Calculated properties

Formula  Symmetry  System  Method  Remark  Highest zone-center phonon frequency [cm-1]
NiB  P63/mmc  -  HISS  without LO-TO splitting  1193
Rh2In3  P-3m1  -2.4% uniaxial strain along [0001]  HISS  without LO-TO splitting  222
Ti2CuPd5  I4/mmm  -  EAM (force field)  without LO-TO splitting  265
Ca4Pd4ZnAg  C2/m  -  PBEsol  without LO-TO splitting  227
Y6P3TeS2  C2/m  +2.25% shear strain between [100] and [010]  r²SCAN  without LO-TO splitting  347
Sc2RuPd  P4/mmm  -  PBEsol  without LO-TO splitting  325
RhPt2Sn  P4/mmm  uniaxial strain ε = -1.2% along [110]  PBEsol  without LO-TO splitting  207
CaLaAgS3  P21/m  -  PET-OMat-S (machine-learned potential)  without LO-TO splitting  282
HP-Bi2O3  P31c  +1.6% equibiaxial strain in (0001), other strain components zero  PBEsol  without LO-TO splitting  536
ThTeF2  Pmmn  -2.4% axial strain along [001] at fixed cross-section  PBEsol  without LO-TO splitting  391
Pd3TeSe5  P3m1  -  rVV10  without LO-TO splitting  203
LuWN3  P21/m  -  r²SCAN  without LO-TO splitting  961
AgRhGeS4  Imma  -  PET-OMAD-S (machine-learned potential)  without LO-TO splitting  406
Na2SrPbI6  R3  -  PET-OMat-S (machine-learned potential)  without LO-TO splitting  129
CoRh2Pt  I-4m2  -  PBEsol  without LO-TO splitting  237
Hf2V2W3  R-3m  -  PBEsol  without LO-TO splitting  232